Simulation summary

Ga1 S9 Sb1 Y4 (Aea2, No. 41)
functional: r2SCAN meta-GGA
minimum Ga–S interatomic distance: 2.27 Å
minimum Sb–S interatomic distance: 2.45 Å
minimum Y–S interatomic distance: 2.68 Å

Al2 Pd5 Zn1 (I4/mmm, No. 139)
functional: r2SCAN meta-GGA
minimum Pd–Al interatomic distance: 2.56 Å
shortest Pd–Pd distance: 2.77 Å
minimum Pd–Zn interatomic distance: 2.77 Å

Li2 Pb3 Se6 U1 (C2/m, No. 12)
functional: r²SCAN+rVV10
minimum U–Se interatomic distance: 2.82 Å
minimum Li–Se interatomic distance: 2.84 Å
minimum Pb–Se interatomic distance: 3.00 Å

Ir1 Ta2 Ti1 (Ama2, No. 40)
functional: r2SCAN meta-GGA
minimum Ti–Ta interatomic distance: 2.53 Å
shortest Ta–Ta distance: 2.56 Å
minimum Ta–Ir interatomic distance: 2.83 Å

Ni7 Pd5 (C2/m, No. 12)
functional: r2SCAN meta-GGA
shortest Ni–Ni distance: 2.50 Å
minimum Ni–Pd interatomic distance: 2.54 Å

Ir4 Ni5 (I4/mmm, No. 139)
functional: r2SCAN meta-GGA
shortest Ni–Ni distance: 2.56 Å
minimum Ni–Ir interatomic distance: 2.58 Å

Cu2 Sr1 Zn1 (R-3m, No. 166)
functional: r2SCAN meta-GGA
minimum Cu–Zn interatomic distance: 2.48 Å
minimum Sr–Cu interatomic distance: 2.99 Å

C3H7CdNO6 (Pna2_1, No. 33)
functional: r²SCAN+rVV10
minimum N–H interatomic distance: 1.02 Å
minimum H–C interatomic distance: 1.10 Å
minimum C–O interatomic distance: 1.25 Å
minimum Cd–O interatomic distance: 2.29 Å

FePtO4 (Cmmm)
functional: r²SCAN+U
minimum Fe–O interatomic distance: 1.96 Å
minimum Pt–O interatomic distance: 1.96 Å

C14H8N2S2 (P2_1/c, No. 14)
functional: r²SCAN+rVV10
minimum C–H interatomic distance: 1.08 Å
minimum C–N interatomic distance: 1.30 Å
shortest C–C distance: 1.38 Å
minimum C–S interatomic distance: 1.73 Å

Ir1 La4 Pd1 (P2_1/m, No. 11)
functional: r2SCAN meta-GGA
minimum La–Ir interatomic distance: 2.78 Å
minimum La–Pd interatomic distance: 2.91 Å

Al1 Ba1 Li1 P2 (C2/m, No. 12)
functional: r2SCAN meta-GGA
minimum Al–P interatomic distance: 2.36 Å
minimum Li–P interatomic distance: 2.43 Å
minimum Ba–P interatomic distance: 3.17 Å

O3 Sr1 Zr1 (R-3, No. 148)
functional: r2SCAN meta-GGA
minimum Zr–O interatomic distance: 2.06 Å
minimum Sr–O interatomic distance: 2.46 Å

Ba4 F10 K1 (I4/m, No. 87)
functional: r2SCAN meta-GGA
minimum Ba–F interatomic distance: 2.65 Å
minimum K–F interatomic distance: 2.75 Å

Na1 Ni4 P3 (P4/mmm, No. 123)
functional: r2SCAN meta-GGA
minimum Ni–P interatomic distance: 2.22 Å
minimum Na–P interatomic distance: 2.90 Å

I6 Mg1 U1 (P-31m, No. 162)
functional: r²SCAN+rVV10
minimum Mg–I interatomic distance: 2.93 Å
minimum U–I interatomic distance: 3.01 Å

Al1 Cs1 H6 Mg1 (Imma, No. 74)
functional: r2SCAN meta-GGA
minimum Al–H interatomic distance: 1.72 Å
minimum Mg–H interatomic distance: 1.90 Å
minimum Cs–H interatomic distance: 2.96 Å

Po1 Rb4 Se1 (P4/mmm, No. 123)
functional: r²SCAN+rVV10
minimum Rb–Se interatomic distance: 3.52 Å
minimum Rb–Po interatomic distance: 3.68 Å

Co3 Zr4 (C2/m, No. 12)
functional: r2SCAN meta-GGA
minimum Zr–Co interatomic distance: 2.52 Å

K2 Pt1 S1 Se1 (Imm2, No. 44)
functional: r²SCAN+rVV10
minimum Pt–S interatomic distance: 2.38 Å
minimum Pt–Se interatomic distance: 2.48 Å
minimum K–S interatomic distance: 3.24 Å

Ti2Zn2Al (Cmmm)
functional: r2SCAN meta-GGA
shortest Zn–Zn distance: 2.45 Å
minimum Zn–Al interatomic distance: 2.59 Å
shortest Ti–Ti distance: 2.73 Å

Sc2TaRh5B2 (P4/mbm)
functional: r2SCAN meta-GGA
minimum Rh–B interatomic distance: 2.24 Å
minimum Ta–Rh interatomic distance: 2.66 Å
minimum Sc–B interatomic distance: 2.69 Å

K3 O6 Ru1 Sr2 (C2/m, No. 12)
functional: r2SCAN meta-GGA
minimum Ru–O interatomic distance: 2.01 Å
minimum Sr–O interatomic distance: 2.49 Å
minimum K–O interatomic distance: 2.63 Å

V5FeRu4 (P4/mmm)
functional: r2SCAN meta-GGA
minimum V–Fe interatomic distance: 2.53 Å
minimum V–Ru interatomic distance: 2.58 Å